Simulation summary

tetragonal MnLiAs (P4/nmm)
functional: HSE06
computed band gap: 1.37 eV